| compound | system | theory | remark | result |
|---|---|---|---|---|
| bare monoclinic HfO2(001) | C atom (bonded to 3 H and In, and to Hf of the surface) of intact adsorbed InMe3, coverage 0.95 per nm² | HSE06 ΔSCF on r2SCAN+rVV10 geometries | not checked against measurements; the surface is metastable, as it has a lower form | chemical shift ΔE_b of the C 1s core level relative to C with 3 H and one In as bonded neighbours in an isolated In(CH3)3 molecule -0.38 eV |
| α-cristobalite SiO₂(101) surface with a single-silanol density of 4.9 nm⁻² | reaction O-Zr(NMe2)3* + OH → O-Zr(NMe2)2(OH)* + NMe2 (ligand's substitution by a radical; following O-H* + Zr(NMe2)4 → O-Zr(NMe2)3* + HNMe2; the grafted Zr is bonded to one O and one OH of the surface), 1.63 nm² cell | HSE06-D3(BJ)//r2SCAN+rVV10 | not checked against measurements; the starting surface has a lower form | energy change on going from the separated reactants to the separated products -1.64 eV |